Computed values

Formula; Case; Functional; Remark; WF [eV]
HfMoS4; sheet; LDA; -; 6.36
MoReS2Te2; 2D form; PBE; doubtful; 3.73
MoReS2Se2; sheet, +4.5% uniaxial strain in its plane, at right angles to a shortest lattice vector; PBEsol; doubtful; 4.86
V3GeSe8; 2D form, +4.8% biaxial strain in its plane; revPBE; -; 5.45
TaSn3Se8; sheet, +2% biaxial strain in its plane; PBEsol; -; 5.70
IrO2 (iridium oxide); 2D form; PBEsol; -; 6.28
TaS2 (tantalum disulfide); 2D form; PBE; -; 5.09
TiSnS2Se2; 2D form; PBE; doubtful; 6.03
HfSnSe4; 2D form; revTPSS; -; 5.81
HfNbS4; sheet, -1% biaxial strain in its plane; PBE; -; 5.43
FeS; sheet, -0.75% uniaxial strain in its plane, at right angles to a shortest lattice vector; optB88-vdW; -; 4.90
BiTaSe4; 2D form, +0.5% uniaxial strain in its plane, at right angles to a shortest lattice vector; PBEsol; -; 5.64